| Crystal | Space group | Case | Theory | Remark | Result | experiment |
|---|---|---|---|---|---|---|
| Zr₅C₃Si₂ | R3̄m | at 6 GPa | r2SCAN meta-GGA | - | calculated Eg 0.00 eV | - |
| alpha-Ga2O3 | R-3c | at 3 GPa | HSE06@PBE | - | calculated Eg 4.21 eV | Ga2O3 (α, corundum, R-3c) at ambient pressure: band gap = 5.1 eV |
| Al₂GeO₅ | Pnma | - | DFT (PBEsol) | - | average volume per atom 11.0 Å³/atom | - |
| Pb₂Si₄As₃P₃ | - | isolated sheet, on the lattice of Si4Ge2As3P3 | HSE06@PBE | - | calculated Eg 1.47 eV | - |
| Sc₂AlGaO₆ | Cm | - | optB88-vdW | - | electron effective mass 0.56 m₀ | - |
| face-centered cubic Cu | - | - | DFT (PBE) | - | crystallographic density Dx 8.777 g/cc; mean nearest-neighbor separation 2.571 Å; unit cell dimension a 3.636 Å; average distance from the Cu site to its 12 nearest neighbors 2.571 Å | density = 8.92 g/cm³ (fcc, 298 K), a = 3.615 Å (291 K, X-ray diffraction) |
| ordered Hf₀.₅Zr₀.₅O₂ | Cmmm | +3% uniaxial strain along [100] | PET-MAD-S 1.6 (machine-learned potential) | - | average volume per atom 13.0 Å³/atom | - |
| ordered W₀.₂₅Mo₀.₇₅S₂ | Pmm2 | - | rev-vdW-DF2 | doubtful: it includes the strain energy of another functional's geometry | enthalpy of formation -1.03 eV/atom | - |